binary-encounter-Bethe (BEB) theory on Hartree-Fock orbitals with an ωB97M-V threshold run on gaseous VO2F, name: fluorodioxovanadium (remark: not checked against measurements; its ionization threshold is unsure; Hartree-Fock's electronic state may differ from DFT's) finished: total electron-impact ionization cross section at 100 eV = 6.39 Å², total electron-impact ionization cross section at 200 eV = 5.81 Å², total electron-impact ionization cross section at 500 eV = 3.81 Å², total electron-impact ionization cross section at 1000 eV = 2.42 Å²
binary-encounter-Bethe (BEB) theory on Hartree-Fock orbitals with an ωB97M-V threshold run on gaseous RuO3, name: ruthenium trioxide (remark: not checked against measurements; Hartree-Fock's electronic state may differ from DFT's) finished: total electron-impact ionization cross section at 100 eV = 7.37 Å², total electron-impact ionization cross section at 200 eV = 6.55 Å², total electron-impact ionization cross section at 500 eV = 4.22 Å², total electron-impact ionization cross section at 1000 eV = 2.66 Å²